First-principles data

optB86b-vdW predicts that RuPtCuAl₃ (No. 139) (remark: doubtful: it includes the strain energy of another functional's geometry) has an excess enthalpy over a mechanical mixture of P4/mmm Ru₂CuAl₃ and P4/mmm Pt₂CuAl₃ of -35.35 meV/atom.

DFT-PBEsol predicts that SrCaZrPbO₆ (No. 146) (+0.8% uniaxial strain along [1-100]) has a strain energy of 0.477 meV/atom and a uniaxial stress (tension positive) of 1.375 GPa.

DFT-PBEsol predicts that Cs₂MgI₂Br₂ (No. 139) has an atomic volume of 38.9 Å³ per atom.

hybrid DFT (HSE06) gives AlGa₁₁ (No. 8) (remark: doubtful: the cell and its end members may not have kept one structure) a mixing energy relative to Ga and Al in the R-3m structure of -0.744 meV/atom.

PET-OMAD-S (machine-learned potential) predicts that AlB2N3 (Imm2) (at 8 GPa) has an atomic volume of 7.1 Å³ per atom.

DFT (r2SCAN) predicts that K₂LuGaO₄ (No. 10) (remark: doubtful) has a harmonic mean of the directional hole effective masses of 1.563 mₑ.

PBEsol+DMFT gives V₃Co₄Zn (No. 166) (on the lattice of Ti3Co4Zn) a computed Eg of 0.00 eV.

hybrid DFT (HSE06) predicts that wurtzite-stannite Cu₂CdSiSe₄ has a computed Eg of 1.59 eV.